Computed values

Co2Rh (P-3m1), (0001) biaxial strain, ε = +2%
functional: GGA-PBEsol
net magnetic moment μ: 1.15 μB per atom

SnPdNi2 (Fm-3m), constrained to the Ni2CuSn lattice
functional: DFT-LDA
net magnetic moment μ: 0.00 μB per atom

PdCoFe2 (P4mm), constrained to the Fe2CoNi lattice
functional: GGA-PBEsol
net magnetic moment μ: 1.86 μB per atom

Ni5PtPd2 (Cmmm)
functional: GGA-PBE
net magnetic moment μ: 0.56 μB per atom

CoSi2 (P-3m1), constrained to the CoGe2 lattice
functional: GGA-PBE
net magnetic moment μ: 0.11 μB per atom

L12 GaFe3
functional: DFT-LDA
net magnetic moment μ: 1.61 μB per atom

Ni3FeSi2 (P-3m1)
functional: WC
net magnetic moment μ: 0.16 μB per atom

Mn3Co3Pt2 (P-4m2), +1% uniaxial strain along [001], other dimensions held
functional: GGA-PBE
net magnetic moment μ: 1.86 μB per atom

normal spinel Ga2MnO4
functional: MS2
net magnetic moment μ: 0.00 μB per atom

PbCoH3 (Cmcm)
functional: rev-vdW-DF2
remark: doubtful
net magnetic moment μ: 0.05 μB per atom

NiPdCo6 (Pm), (001) biaxial strain, ε = -1.5%
functional: GGA-PBEsol
net magnetic moment μ: 1.35 μB per atom

MnCdSe2 (P3m1)
functional: HSE06 hybrid DFT
net magnetic moment μ: 1.25 μB per atom

MnCoTiO4 (Cmcm)
functional: r2SCAN meta-GGA
net magnetic moment μ: 0.28 μB per atom

CrHgO2 (Pnma)
functional: r2SCAN meta-GGA
net magnetic moment μ: 0.00 μB per atom

NbFeBa2O6 (P4/mmm), (110) biaxial strain, ε = -1.6%
functional: AM05
net magnetic moment μ: 0.37 μB per atom

V3Fe (Fm-3m), on the lattice of V3Mo
functional: GGA-PBEsol
net magnetic moment μ: 0.00 μB per atom

CuCo (R-3m)
functional: GGA-PBEsol
net magnetic moment μ: 0.77 μB per atom

MnPbSiO4 (Pnma)
functional: PBE+U
net magnetic moment μ: 0.00 μB per atom

FePtNi6 (P4/mmm)
functional: GGA-PBEsol
net magnetic moment μ: 0.86 μB per atom

Nb3NiSe6 (P6322)
functional: SCAN
remark: not the ground state
net magnetic moment μ: 0.15 μB per atom

PbPd2Gd2 (P4/mbm)
functional: PBE+U
net magnetic moment μ: 2.93 μB per atom

FePtNi (P3m1)
functional: r2SCAN meta-GGA
net magnetic moment μ: 1.36 μB per atom

Al2CoRu (P4/mmm), constrained to the RuRhAl2 lattice
functional: vdW-DF-cx
net magnetic moment μ: 0.00 μB per atom

CuPt2Co5 (P3m1), +1.5% biaxial (0001) strain at constant perpendicular cell length
functional: r2SCAN meta-GGA
net magnetic moment μ: 1.22 μB per atom

NiFeO2 (Fd-3m)
functional: r2SCAN meta-GGA
remark: not the ground state
net magnetic moment μ: 1.50 μB per atom

AlFeBi2O6 (R-3), (0001) biaxial strain, ε = +1%
functional: HSE06 hybrid DFT
net magnetic moment μ: 0.50 μB per atom

TiPbLiH6 (F-43m)
functional: GGA-PBEsol
net magnetic moment μ: 0.05 μB per atom

FeTe (Fm-3m)
functional: HSE06 hybrid DFT
remark: not the ground state
net magnetic moment μ: 1.83 μB per atom

WVS3Se (P3m1), on the lattice of WMoS3Se
functional: DFT-LDA
net magnetic moment μ: 0.11 μB per atom

MnSr2B6O12 (R-3)
functional: r2SCAN meta-GGA
net magnetic moment μ: 0.24 μB per atom

ordered MnS0.8Se0.2 (R3m), constrained to the Cd5S4Se lattice
functional: GGA-PBE
net magnetic moment μ: 2.50 μB per atom

Mn2Fe2PtNi3 (Amm2), -0.5% uniaxial strain along [100]
functional: WC
net magnetic moment μ: 1.76 μB per atom